compound  space group  theory  result
HfMnBi  P4/nmm, No. 129  r²SCAN  shear modulus of elasticity 29 GPa; Young's modulus (Y) 77 GPa
LiMgInTe3  Cc  QSGW with the vertex  bandgap Eg (QSGW + vertex) 3.12 eV; lowest direct QP bandgap (QSGW incl. vertex correction) 3.12 eV